Calculated properties

| Formula | Symmetry | System | Functional | Remark | Result |
|---|---|---|---|---|---|
| amorphous HfO$_{2}$ with 6.7 OH/nm² | - | reaction OH* + FC6H4NH2 → C6H5FN* + H2O, 1.19 nm² of surface per supercell | optB88-vdW//r2SCAN+rVV10 | r2SCAN+rVV10 missed its lab check on barriers; a lower path may exist; one patch of a glass that a learned potential made | ΔE‡ (from the adsorbed state) 1.05 eV; apparent barrier (transition state vs. separated reactants) -0.38 eV |
| 2-electron reduction of [Au(OH)$_{2}$(H$_{2}$O)$_{2}$]⁺ to [Au(OH)$_{2}$]⁻ and 2 H$_{2}$O in aqueous solution | - | - | ωB97M-V/SMD//B3LYP-D4 with no outer waters and a literature proton hydration energy | this method missed its lab check; the method's mean absolute error on like measurements is 0.49 V | standard electrode potential relative to the standard hydrogen electrode (SHE) 1.27 V |
| RuAl | Pm-3m | W migration by the vacancy mechanism, on Al's site, paired with a vacancy of Al, rich limits set by the pure elements or spontaneous vacancies, ignoring other compounds | optB86b-vdW on r2SCAN geometries | the same calculation in r2SCAN missed its lab check; the vacancy wasn't relaxed in its final electronic state; diffusion in real samples may be far faster | Ru-rich activation energy for diffusion via equilibrium vacancies 6.81 eV; Al-rich activation energy for diffusion via equilibrium vacancies 8.07 eV |
| the gas-phase reaction Ir(C5Me5)(CO)2 → Ir(C5Me5)(CO) + CO | - | - | PBE0-D3(BJ) | - | Ir-C bond length to the leaving ligand in the reactant 1.843 Å; total Mayer-Wiberg bond order to the leaving ligand 1.12; reciprocal of the compliance constant of the bond that breaks 441 N/m; net Bader charge on the leaving group in the reactant -0.22 e; electronic dissociation energy to unrelaxed fragments 321 kJ/mol |
| bare (110) face of molybdenum | - | reaction MoO2Cl2 → MoO2Cl* + Cl* at a full inhibitor layer of 3-hexyne (bound by hexyne → C6H9* + ½ H2; 3.3 per nm²), 1.54 nm² of surface per supercell | r2SCAN+rVV10 | not checked against measurements | E(adsorbed products) − E(separated reactants) -2.74 eV |
| gas-phase dissociative electron attachment e⁻ + Li(Me-amd) → Li + Me-amd⁻ | - | Me-amd: N,N'-dimethylacetamidinato | ωB97M-V//ωB97X-D3(BJ) | not checked against measurements | 0 K thermochemical threshold energy 2.11 eV |
| indium arsenide | F$\bar{4}$3m | [111] tensile deformation with full transverse and shear relaxation | HSE06 on r2SCAN geometries | the same calculation in r2SCAN missed its lab check | tensile σ$_{ideal}$ (estimated at r2SCAN ε$_{peak}$) 10.4 GPa |
| bare (111) face of copper | - | reaction HfCl4 → HfCl3* + Cl* at a full inhibitor layer of (dimethylamino)dimethyl(octyl)silane (bound by SiMe2(nOct)(NMe2) → SiC12H28N* + ½ H2; 1.3 per nm²), less one molecule per cell,, 10 Pa gas pressure, 1.48 nm² cell | transition-state theory on optB88-vdW//r2SCAN+rVV10 | not checked against measurements; the product can fall back, so it assumes a further step that takes 1 s; with estimated vibrations | log10 of the net rate per site in s⁻¹ at 150 °C, for this reaction in the absence of competing ones -2.3; log10 of the net rate per site in s⁻¹ at 250 °C, for this reaction in the absence of competing ones -2.2; log10 of the net rate per site in s⁻¹ at 350 °C, for this reaction in the absence of competing ones -3.6 |
| O vacancy with added H near the amorphous Al$_{2}$O$_{3}$/amorphous In$_{3}$GaZn$_{2}$O$_{8}$ interface | - | distance from interface 2 into the amorphous Al$_{2}$O$_{3}$: 0.4 Å | TASK | one site in one model; the passivant doesn't stay bonded at the defect; a nearby site is lower; a lower state of another sort isn't counted; includes a wider rearrangement of the stack; its depth differs with its charge; the same calculation in HSE06 missed its lab check | defect level (+3/+1) above E$_{V}$ of a-In$_{3}$GaZn$_{2}$O$_{8}$ 1.33 eV |
| gaseous BF2Br | - | name: bromodifluoroborane | r2SCAN-D4//ωB97X-D3(BJ) | this method's mean absolute error is over its lab check's limit | vertical ionisation energy (VIE) 11.66 eV |
| amorphous 1:3:6 indium-gallium-zinc oxide | - | Zn atom (bonded to 4 O; 2.97 Å from the defect) at an O vacancy holding two H (charge +2; as one H on metal and a hydroxyl; the missing O was bonded to 1 In, 1 Ga and 2 Zn; nearest metals Ga at 1.9 Å, Zn at 2.0 Å, Zn at 2.2 Å, In at 3.1 Å and Ga at 3.5 Å) | LAK on r2SCAN geometries | such values missed their lab check; a learned potential made the glass; the sign means little, as η is near 1 | electric quadrupole interaction constant C_Q(⁶⁷Zn) 27.9 MHz |
| gas-phase dissociation MoCp(CO)2(NO) → Mo(CO)2(NO) + Cp | - | - | PBE0-D3(BJ)//ωB97X-D3(BJ) | not checked against measurements; the double hybrid and the other functionals disagree | bond dissociation energy (BDE) at 0 K 4.94 eV |
| a 4-atom Ru cluster on bare CoSi2(111), ending in a Si-Co-Si trilayer | - | lowest form found, unreacted with the surface | RPBE | the same calculation in r2SCAN+rVV10 missed its lab check; the flat form isn't level | energy per atom to break the cluster up completely into isolated adatoms on the surface -0.30 eV; energy per atom relative to the bulk metal 0.12 eV; mean adsorption energy per atom relative to free atoms (positive = exothermic) 5.86 eV |
| gas-phase dissociation InF3(py)⁺ (in loosely held pieces) → InF3 + pyridine⁺ | - | py: pyridine | ωB97M-V//ωB97X-D3(BJ) | not checked against measurements | 0 K dissociation energy 0.30 eV |
| germanium | Fd$\bar{3}$m | (111)[11$\bar{2}$] shear test under a steady hydrostatic tensile preload of 2 GPa, otherwise free to deform, stress and strain zeroed after preloading | r2SCAN | - | strain perpendicular to the slip plane at a shear strain of 21% 0.5 %; strain perpendicular to the slip plane at a shear strain of 24.5% 0.6 %; strain perpendicular to the slip plane at a shear strain of 28% 0.4 %; strain perpendicular to the slip plane at a shear strain of 31.5% 0.2 %; strain perpendicular to the slip plane at a shear strain of 35% 0.1 %; strain perpendicular to the slip plane at a shear strain of 38.5% -0.1 % |
| alpha-calcium fluoride | - | calcium–fluorine divacancy (V$_{Ca}$–V$_{F}$), charge -1, atom: Ca with 8 F at 2.25 to 2.42 Å, 3.8 Å from the defect | HSE06 ΔSCF on r2SCAN geometries | such values missed their lab check, which had only other elements | Ca 2p core-level shift relative to the perfect crystal -0.72 eV |